Simulation summary

r2SCAN+rVV10 gives KMgNpTe3 in P21/m a distance to the next valence band of its spin of 0.02 eV.

r2SCAN+U gives RaFeRuO$_{6}$ in P312, trigonal a distance to the next valence band of its spin of 0.63 eV.

r2SCAN+rVV10 predicts that Rb$_{2}$GdTmS$_{4}$ in P$\bar{3}$m1, trigonal has a distance to the next valence band of its spin of 0.00 eV.

r2SCAN predicts that GdSiO$_{3}$(OH) in P2$_{1}$/c, monoclinic has a distance to the next valence band of its spin of 0.00 eV.

r2SCAN predicts that TlPdF6 in P-1 has a distance to the next valence band of its spin of 0.79 eV.

r2SCAN+rVV10 gives K$_{3}$La$_{2}$PuS$_{6}$ in C2/m, monoclinic a distance to the next valence band of its spin of 0.00 eV and a distance to the valence top of the other spin of 1.51 eV.

r2SCAN+U predicts that BaSn2VF8 in P-1 has a distance to the next valence band of its spin of 0.00 eV and a distance to the valence top of the other spin of 1.60 eV.

r2SCAN+rVV10 gives K$_{3}$AgMg$_{2}$Cl$_{9}$ in C2/m, monoclinic a distance to the next valence band of its spin of 0.00 eV.

r2SCAN+U predicts that Mn$_{2}$OCl$_{2}$ in Fddd, orthorhombic has a distance to the next valence band of its spin of 0.28 eV.

r2SCAN+U gives Li$_{2}$FeWO$_{6}$ in P1, triclinic a distance to the next valence band of its spin of 0.34 eV.

r2SCAN+rVV10 predicts that AgCuCl$_{4}$ in C2/c, monoclinic has a distance to the next valence band of its spin of 0.00 eV.

r2SCAN+U predicts that MnFeSiO4 in Pnma has a distance to the next valence band of its spin of 0.03 eV.